DFT results

Within DD-r2SCAN, the complex formed by In on a lattice site and In on a lattice site in c-Si (spin-polarized, total moment 0 μB at charge state 0 and 1 μB at charge state -1) (remark: such values missed their lab check) is found to have a lattice relaxation energy in charge state 0, starting from the relaxed structure of charge state -1 of 0.16 eV, a Huang–Rhys factor in charge state 0, starting from the geometry of charge state -1 of 9.2, an effective mode energy in charge state 0, one-dimensional 0/-1 configuration coordinate of 17 meV, a lattice relaxation energy in charge state -1, starting from the relaxed structure of charge state 0 of 0.19 eV, a Huang–Rhys factor in charge state -1, starting from the geometry of charge state 0 of 8.9 and an effective mode energy in charge state -1, one-dimensional 0/-1 configuration coordinate of 21 meV.
Within DD-r2SCAN, Os at the Ti position in rutile TiO2 (spin-polarized, total moment 3 μB at charge state +1 and 2 μB at charge state 0) (remark: depends on the cell's size; such values missed their lab check) is found to have a lattice relaxation energy in charge state +1, starting from the relaxed structure of charge state 0 of 0.92 eV, a Huang–Rhys factor in charge state +1, starting from the geometry of charge state 0 of 20, an effective mode energy in charge state +1, one-dimensional +1/0 configuration coordinate of 38 meV, a lattice relaxation energy in charge state 0, starting from the relaxed structure of charge state +1 of 0.81 eV, a Huang–Rhys factor in charge state 0, starting from the geometry of charge state +1 of 18 and an effective mode energy in charge state 0, one-dimensional +1/0 configuration coordinate of 35 meV.
Within HISS, the complex formed by Al at the Si position and Ge at the Si position in 4H-SiC (at two h-type Si lattice sites, spin moment 1 μB in the 0 charge state and 0 μB in the -1 charge state) (remark: the pair isn't bound at some charges; from an extrapolated curve; such values missed their lab check) is found to have a lattice relaxation energy in charge state 0, starting from the relaxed structure of charge state -1 of 0.30 eV and a Huang–Rhys factor in charge state 0, starting from the geometry of charge state -1 of 4.5.
Within HSE06, the complex formed by Zr at the Ga position and a missing Ga atom in β-Ga2O3 (Ga site of CN 4 (mean Ga–O 1.84 Å) plus Ga site of CN 6 (mean Ga–O 2.00 Å), net spin 1 μB at charge -1, 0 μB at charge -2, metastable at charges -1 and -2) (remark: one charge is never the lowest (negative U); such values missed their lab check) is found to have a lattice relaxation energy in charge state -1, starting from the relaxed structure of charge state -2 of 1.22 eV, a Huang–Rhys factor in charge state -1, starting from the geometry of charge state -2 of 29, an effective mode energy in charge state -1, one-dimensional -1/-2 configuration coordinate of 36 meV, a lattice relaxation energy in charge state -2, starting from the relaxed structure of charge state -1 of 1.30 eV, a Huang–Rhys factor in charge state -2, starting from the geometry of charge state -1 of 29 and an effective mode energy in charge state -2, one-dimensional -1/-2 configuration coordinate of 40 meV.
Within DD-r2SCAN, the complex formed by a Ga-on-Zn antisite defect and a missing Zn atom in InGaZnO4 [P2/m] (no cation disorder, net spin moment per supercell 1 μB in charge state 0 and 0 μB in charge state -1) (remark: one charge is never the lowest (negative U); such values missed their lab check) is found to have a lattice relaxation energy in charge state 0, starting from the relaxed structure of charge state -1 of 1.08 eV, a Huang–Rhys factor in charge state 0, starting from the geometry of charge state -1 of 31, an effective mode energy in charge state 0, one-dimensional 0/-1 configuration coordinate of 30 meV, a lattice relaxation energy in charge state -1, starting from the relaxed structure of charge state 0 of 1.23 eV, a Huang–Rhys factor in charge state -1, starting from the geometry of charge state 0 of 32 and an effective mode energy in charge state -1, one-dimensional 0/-1 configuration coordinate of 34 meV.
Within HSE06, the complex formed by Ge at the Si position and P at the Si position in β-Si3N4 [P63/m] (spin-polarized, total moment 1 μB at charge state -2 and 0 μB at charge state -3) (remark: it has rearranged away from the named sites; one charge is never the lowest (negative U); the pair isn't bound at some charges; such values missed their lab check) is found to have a lattice relaxation energy in charge state -2, starting from the relaxed structure of charge state -3 of 1.35 eV, a Huang–Rhys factor in charge state -2, starting from the geometry of charge state -3 of 28, an effective mode energy in charge state -2, one-dimensional -2/-3 configuration coordinate of 44 meV, a lattice relaxation energy in charge state -3, starting from the relaxed structure of charge state -2 of 1.29 eV, a Huang–Rhys factor in charge state -3, starting from the geometry of charge state -2 of 23 and an effective mode energy in charge state -3, one-dimensional -2/-3 configuration coordinate of 51 meV.
N at the O position in HfSiO4 [I41/amd] (net magnetization 1 μB (q = +2), 0 μB (q = +1), metastable geometry for q = +2) was studied in HISS (remark: one charge is never the lowest (negative U); the same atoms are lower as another defect; the spin is unsure; such values missed their lab check), where its lattice relaxation energy in charge state +2, starting from the relaxed structure of charge state +1 equals 1.54 eV, its Huang–Rhys factor in charge state +2, starting from the geometry of charge state +1 equals 36, its effective mode energy in charge state +2, one-dimensional +2/+1 configuration coordinate equals 38 meV, its lattice relaxation energy in charge state +1, starting from the relaxed structure of charge state +2 equals 1.61 eV, its Huang–Rhys factor in charge state +1, starting from the geometry of charge state +2 equals 35 and its effective mode energy in charge state +1, one-dimensional +2/+1 configuration coordinate equals 41 meV.
Fe at the Hf position in HfZrO4 [Pc] (spin-polarized, total moment 5 μB at charge state -1 and 4 μB at charge state -2) was studied in HISS (remark: such values missed their lab check), where its lattice relaxation energy in charge state -1, starting from the relaxed structure of charge state -2 equals 1.09 eV, its Huang–Rhys factor in charge state -1, starting from the geometry of charge state -2 equals 19, its effective mode energy in charge state -1, one-dimensional -1/-2 configuration coordinate equals 50 meV, its lattice relaxation energy in charge state -2, starting from the relaxed structure of charge state -1 equals 1.09 eV, its Huang–Rhys factor in charge state -2, starting from the geometry of charge state -1 equals 21 and its effective mode energy in charge state -2, one-dimensional -1/-2 configuration coordinate equals 47 meV.
W at the Hf position in HfO2 [Pca21] (spin-polarized, total moment 3 μB at charge state -1 and 2 μB at charge state -2) was studied in HISS (remark: one charge is never the lowest (negative U); from an extrapolated curve; such values missed their lab check), where its lattice relaxation energy in charge state -2, starting from the relaxed structure of charge state -1 equals 1.33 eV and its Huang–Rhys factor in charge state -2, starting from the geometry of charge state -1 equals 46.
The complex formed by As on a lattice site and interstitial H in C [Fd-3m] (net magnetization 1 μB (q = +1), 0 μB (q = 0), metastable geometry for q = 0) was studied in r2SCAN (remark: the pair isn't bound at some charges; such values missed their lab check), where its lattice relaxation energy in charge state +1, starting from the relaxed structure of charge state 0 equals 0.20 eV, its Huang–Rhys factor in charge state +1, starting from the geometry of charge state 0 equals 2.1, its effective mode energy in charge state +1, one-dimensional +1/0 configuration coordinate equals 97 meV, its lattice relaxation energy in charge state 0, starting from the relaxed structure of charge state +1 equals 0.22 eV, its Huang–Rhys factor in charge state 0, starting from the geometry of charge state +1 equals 2.4 and its effective mode energy in charge state 0, one-dimensional +1/0 configuration coordinate equals 92 meV.
The complex formed by Mg at the Ga position and a missing Ga atom in wurtzite GaN [P63mc] (spin-polarized, total moment 1 μB at charge state +1 and 0 μB at charge state 0) was studied in HSE06 (remark: such values missed their lab check), where its lattice relaxation energy in charge state +1, starting from the relaxed structure of charge state 0 equals 0.54 eV, its Huang–Rhys factor in charge state +1, starting from the geometry of charge state 0 equals 13, its effective mode energy in charge state +1, one-dimensional +1/0 configuration coordinate equals 34 meV, its lattice relaxation energy in charge state 0, starting from the relaxed structure of charge state +1 equals 0.68 eV, its Huang–Rhys factor in charge state 0, starting from the geometry of charge state +1 equals 16 and its effective mode energy in charge state 0, one-dimensional +1/0 configuration coordinate equals 37 meV.
Ru on Zn's site in wurtzite ZnO [P63mc] (net spin 4 μB at charge +2 and 5 μB at charge +1, in a metastable form at charge +2) was studied in HSE06 (remark: a lower electronic state was found; from an extrapolated curve; such values missed their lab check), where its lattice relaxation energy in charge state +1, starting from the relaxed structure of charge state +2 equals 2.06 eV.
Within r2SCAN, the complex formed by F at the O position and Sn at the Si position in alpha-quartz SiO2 (net magnetization 0 μB (q = +1), 1 μB (q = 0), metastable geometry for q = +1) (remark: it has rearranged away from the named sites; such values missed their lab check) is found to have a lattice relaxation energy in charge state +1, starting from the relaxed structure of charge state 0 of 1.73 eV, a Huang–Rhys factor in charge state +1, starting from the geometry of charge state 0 of 83, an effective mode energy in charge state +1, one-dimensional +1/0 configuration coordinate of 17 meV, a lattice relaxation energy in charge state 0, starting from the relaxed structure of charge state +1 of 1.93 eV, a Huang–Rhys factor in charge state 0, starting from the geometry of charge state +1 of 94 and an effective mode energy in charge state 0, one-dimensional +1/0 configuration coordinate of 17 meV.
Interstitial Te in zinc-blende CdTe [F-43m] (net spin 0 μB at charge +2 and 1 μB at charge +1) was studied in HISS (remark: the same atoms are lower as another defect; from an extrapolated curve; such values missed their lab check), where its lattice relaxation energy in charge state +2, starting from the relaxed structure of charge state +1 equals 0.93 eV.
Pt at the Ga position in zinc-blende GaP [F-43m] (spin-polarized, total moment 1 μB at charge state -2 and 0 μB at charge state -3) was studied in HISS (remark: such values missed their lab check), where its lattice relaxation energy in charge state -2, starting from the relaxed structure of charge state -3 equals 0.20 eV, its Huang–Rhys factor in charge state -2, starting from the geometry of charge state -3 equals 11, its effective mode energy in charge state -2, one-dimensional -2/-3 configuration coordinate equals 16 meV, its lattice relaxation energy in charge state -3, starting from the relaxed structure of charge state -2 equals 0.18 eV, its Huang–Rhys factor in charge state -3, starting from the geometry of charge state -2 equals 11 and its effective mode energy in charge state -3, one-dimensional -2/-3 configuration coordinate equals 15 meV.
C on Al's site next to a vacancy of O in alpha-Al2O3 [R-3c] (net spin 0 μB at charge +1 and 1 μB at charge 0, in a metastable form at charge +1) was studied in DD-r2SCAN (remark: it has rearranged away from the named sites; one charge is never the lowest (negative U); such values missed their lab check), where its lattice relaxation energy in charge state +1, starting from the relaxed structure of charge state 0 equals 1.91 eV, its Huang–Rhys factor in charge state +1, starting from the geometry of charge state 0 equals 25, its effective mode energy in charge state +1, one-dimensional +1/0 configuration coordinate equals 72 meV, its lattice relaxation energy in charge state 0, starting from the relaxed structure of charge state +1 equals 1.88 eV, its Huang–Rhys factor in charge state 0, starting from the geometry of charge state +1 equals 26 and its effective mode energy in charge state 0, one-dimensional +1/0 configuration coordinate equals 65 meV.